Computed values

| Formula | Space group | System | Theory | Remark | Result |
|---|---|---|---|---|---|
| monoclinic titanium tin platinum selenide (TiSn2PtSe8) | Cm, #8 | - | SCAN+rVV10 | doubtful: it includes the strain energy of another functional's geometry | heat of formation -0.59 eV/atom |
| hexagonal nickel nitride | P6322, #182 | - | HSE06 hybrid DFT | - | cell volume per atom 9.6 Å³/atom |
| CuCNSe | P63mc | on the lattice of CuCNS | TPSSh | - | calculated energy band gap 2.40 eV |
| hexagonal intermetallic Ta2Ir3Co3 | P-6m2, #187 | - | DFT (PBEsol) | - | cell volume per atom 13.3 Å³/atom |
| As4Se3 | R-3m | - | rev-vdW-DF2 | - | heat of formation -0.09 eV/atom |
| tetragonal ordered Mg0.25Cd0.75Te | P-4m2, #115 | - | DFT (PBEsol) | - | cell volume per atom 33.8 Å³/atom |
| LaNiAl | P-62m | +2.4% biaxial strain in the (0001) plane, other dimensions held | DFT (PBEsol) | - | mean density of states in a window of roughly ±0.2 eV centred on E_F 0.760 states/eV per atom; strain energy 10.53 meV/atom; average of the two in-plane principal stresses (tension taken as positive) 3.451 GPa |
| NbPt3 | I4/mmm | +2.4% biaxial strain in the (001) plane | CHGNet 0.3.0 (machine-learned potential) | - | strain energy 4.688 meV/atom; average of the two in-plane principal stresses (tension taken as positive) 2.209 GPa |
| tetragonal intermetallic Mg2ZrAu | I4/mmm, #139 | - | r2SCAN meta-GGA | - | cell volume per atom 20.0 Å³/atom |
| monoclinic C12H9NOS2 | P21/c, #14 | - | r²SCAN+D3(BJ) | - | d_max from H to its first coordination shell 1.091 Å |
| triclinic cadmium tin mercury telluride (Cd2Sn2HgTe5) | P-1, #2 | P-1 site ordering, fraction of unlike pairs = 44% | PET-OMAD-S (machine-learned potential) | - | heat of formation -0.25 eV/atom |
| tetragonal intermetallic Zr5Ru4Co | P4/mmm, #123 | P = 9 GPa | DFT (PBEsol) | - | calculated energy band gap 0.00 eV |